At the DFT (PBEsol) level, B4ScTa in Immm shows a resistivity at 300 K of 6.7 μΩ cm.

According to DFT (PBEsol), BInNbTi2 in P4/mmm has a resistivity at 300 K of 84.0 μΩ cm.

According to DFT (PBEsol), LaMg2Pt2 in P4/mmm has a resistivity at 300 K of 18.1 μΩ cm.

At the DFT (PBEsol) level, C4HfTa3 in Cmmm shows a resistivity at 300 K of 17.5 μΩ cm.

At the DFT (PBEsol) level, Ge2MoSi2W in Cmmm shows a resistivity at 300 K of 17.8 μΩ cm.

At the DFT (PBEsol) level, CaPd2Zr in P4/mmm shows a resistivity at 300 K of 17.6 μΩ cm.

At the DFT (PBEsol) level, CuTiW in P4/nmm shows a resistivity at 300 K of 13.1 μΩ cm.

According to r2SCAN meta-GGA, AlOSc2 in P6_3/mmc has a resistivity at 300 K of 23.5 μΩ cm.

At the r2SCAN meta-GGA level, Mg2Pd2Sc in P-3m1 shows a resistivity at 300 K of 14.7 μΩ cm.

At the DFT (PBEsol) level, HfMoTaW in F-43m shows a resistivity at 300 K of 10.7 μΩ cm.

At the DFT (PBEsol) level, CuPd2Zn5 in I4/mmm shows a resistivity at 300 K of 7.9 μΩ cm.

At the r2SCAN meta-GGA level, AgAu5Si in P4/mmm shows a resistivity at 300 K of 9.4 μΩ cm.

At the DFT (PBEsol) level, Ca2In in I4/mmm shows a resistivity at 300 K of 24.7 μΩ cm.

According to r2SCAN meta-GGA, AlCuIrMg in F-43m has a resistivity at 300 K of 5.7 μΩ cm.

According to DFT (PBEsol), HfN2Zr in P6_3/mmc has a resistivity at 300 K of 23.3 μΩ cm.

At the DFT (PBEsol) level, La2Ru2GeSi in P4mm shows a resistivity at 300 K of 50.3 μΩ cm.